Computed values

Calculations on VAl5 [P6_322] with r²SCAN yield a lowest optical phonon at the zone centre (negative if imaginary) of 155.2 cm⁻¹.
With SevenNet-0+D3(BJ) (machine-learned potential), we obtain for magnesium metagermanate [P2_1/m] (+3.6% biaxial strain in the (001) plane, other dimensions held) an energy relative to the unstrained cell of 24.19 meV/atom and a mean in-plane stress, positive in tension of 8.325 GPa.